amorphous SiCN:H with a hydrogen content of 39 at.% (simulation cell Si36N22C28H54), reaction Si-N + HBr → Si-Br + H-N of one molecule with one Si-N bond, at one 1.77 Å bond picked as typical, with the attacked Si bonded to 3 N and 1 C, and the leaving N to 3 Si at angles of 118° and 122° to the bond, at the transition state; r²SCAN+rVV10 (remark: the glass is a bond-switching model; the highest of 2 saddles); Bader charge on Si at the site of attack: 2.79 e; atoms-in-molecules (AIM) net charge of the leaving nitrogen: -1.95 e; Bader charge on the Br atom of the molecule: -0.71 e; QTAIM charge of the transferred H atom: 0.43 e